DFT results

crystal, space group, system, method, remark, result
K2MoO3S, C2/m, "neutral O vacancy (2-fold site), 28-atom cell, from the pure elements", WC, doubtful: it includes the strain energy of another functional's geometry, formation energy 4.97 eV
PtPdTe3S, P3m1, "freestanding sheet, thickness 1 layer", rev-vdW-DF2, -, formation energy -0.17 eV per atom